formula & case & functional & remark & result \\
\hline
surface of dried amorphous SiO$_{2}$, with exposed Si atoms under strain and 1.4 free OH per square nanometre & surface O atom (bonded to 2 Si, and to Hf of the adsorbate; 0.6 Å below the adsorbate-free surface's top heavy atom) beside intact adsorbed HfCp(NMe2)3, adsorbed at a surface density of 0.69 × 10¹⁴ per cm² & r2SCAN ΔSCF on r2SCAN+rVV10 geometries & its lab check passed, but had no case like this; one small patch, and a learned potential made the glass; the surface is metastable, as it has a lower form; partly dissociated, with a bond stretched by over 18% & O 1s core-level binding energy (CLBE, from the surface's pre-adsorption vacuum level, aligned to one measured peak) 537.02 eV; O 1s chemical shift referenced to the substrate's own O 1s line -1.15 eV; O 1s CLS in the initial-state approximation, relative to the substrate peak -0.21 eV; O 1s final-state shift vs. the substrate line -0.94 eV \\
AlN(0001), with three F for every four top Al atoms & etch step *AlF2 + HF(g) → *AlF2-F + H (on 1 N) (HF splitting its H-F bond), A$_{cell}$ = 1.00 nm² & r2SCAN+rVV10 & other bonds change too; the polar slab has an unscreened field; the product isn't quite the equation's & ΔZPE_rxn (separated reactants → product) 0.15 eV \\
cubic diamond (C) & interstitial cobalt (Co$_\text{i}$) diffusion, path: the lowest for long-range travel, charge 0 & DFT (r2SCAN) & - & diffusion barrier 0.41 eV \\
non-crystalline In–Ga–Zn oxide with [In]:[Ga]:[Zn] = 1:3:2 & O atom (bonded to 1 In and 2 Ga; 3.02 Å from the defect) at an O vacancy holding one H (charge +1; as H on metal; the missing O was bonded to 2 In, 1 Ga and 1 Zn; nearest metals Ga at 1.7 Å, In at 2.1 Å, In at 2.6 Å, Zn at 2.6 Å and Ga at 3.7 Å) & LAK on r2SCAN geometries & such values missed their lab check; a learned potential made the glass & C_Q(¹⁷O) 3.69 MHz \\